Calculated properties

B1 vanadium carbide, +1.6% biaxial strain parallel to (001), zero out-of-plane strain / DFT-PBEsol / mean distance to the nearest neighbour: 2.065 Å / shortest distance from C to its first shell of neighbours: 2.065 Å / longest distance from C to its first shell of neighbours: 2.098 Å
Bi2STe2, free-standing 2D crystal / DFT-r2SCAN / hole mass (harmonic mean over directions): 0.349 m_e
vacancy-ordered double perovskite cesium hexachlorostannate / DFT-PBEsol / lowest optical phonon at the zone centre (negative if imaginary): 46.28 cm⁻¹
β-lead dioxide [P42/mnm], -0.8% uniaxial strain parallel to [110] / PET-OMat-S (machine-learned potential) / energy relative to the unstrained cell: 0.494 meV/atom / uniaxial stress, positive in tension: -1.337 GPa
K2GeBr6 [Fm-3m] / DFT-r2SCAN / density: 3.718 g/cm³ / mean distance to the nearest neighbour: 2.754 Å / lattice constant a: 10.40 Å / shortest distance from K to another atom: 3.680 Å
titanium [Im-3m] / DFT-r2SCAN / density of states within about 0.2 eV of the Fermi level: 2.090 states/eV per atom / mean Fermi velocity: 3.158 10⁵ m/s
WAs2 [I4/mmm], on the lattice of WSi2 / DFT-PBEsol / density of states within about 0.2 eV of the Fermi level: 0.529 states/eV per atom / mean Fermi velocity: 7.439 10⁵ m/s
α-germanium nitride, ε_biax = -1.6% in the (0001) plane / PET-OMAD-S (machine-learned potential) / volume: 12.2 Å³ per atom